At the r2SCAN level, Pd₅Te₆ (space group C2/m) shows an ε2^inter(3 eV) of 4.5 and an ε2^inter(5 eV) of 6.3.
At the r2SCAN level, Sr2Pd4Si3 (space group Cmce) shows an ε2^inter(0.5 eV) of 58, an ε2^inter(0.75 eV) of 44, an ε2^inter(1 eV) of 34, an ε2^inter(1.25 eV) of 26, an ε2^inter(1.5 eV) of 22 and an ε2^inter(2 eV) of 14.
At the r2SCAN level, Ir₂Si (space group Pnma) shows an ε2^inter(3 eV) of 18 and an ε2^inter(5 eV) of 11.
According to r2SCAN, Sr2PtGa3Al4 (space group P-4m2) has an ε2^inter(3 eV) of 19 and an ε2^inter(5 eV) of 5.8.
According to r2SCAN, YP₂ (space group P2₁/c) has an ε2^inter(3 eV) of 15 and an ε2^inter(5 eV) of 12.
According to r2SCAN, ScHf₂Zr₇ (space group Immm) has an ε2^inter(3 eV) of 16 and an ε2^inter(5 eV) of 7.4.
According to r2SCAN, Ti₄CNS₂ (space group P3̄m1) has an ε2^inter(3 eV) of 9.5 and an ε2^inter(5 eV) of 10.
According to r2SCAN, Hf₄NiP (space group P4/mcc) has an ε2^inter(0.5 eV) of 84, an ε2^inter(0.75 eV) of 55, an ε2^inter(1 eV) of 48, an ε2^inter(1.25 eV) of 31, an ε2^inter(1.5 eV) of 22 and an ε2^inter(2 eV) of 20.
At the r2SCAN+rVV10 level, Sb4As3Se (space group Pm) shows an ε2^inter(3 eV) of 14 and an ε2^inter(5 eV) of 3.6.
At the r2SCAN level, Ta₂Co₂Rh (space group P4/mbm) shows an ε2^inter(3 eV) of 26 and an ε2^inter(5 eV) of 14.
At the r2SCAN level, Cu2Au7Ga2 (space group C2/m) shows an ε2^inter(0.5 eV) of 119, an ε2^inter(0.75 eV) of 72, an ε2^inter(1 eV) of 47, an ε2^inter(1.25 eV) of 28, an ε2^inter(1.5 eV) of 17 and an ε2^inter(2 eV) of 9.7.
At the r2SCAN level, BaPdAuAl₂ (space group P4/nmm) shows an ε2^inter(3 eV) of 5.3 and an ε2^inter(5 eV) of 6.0.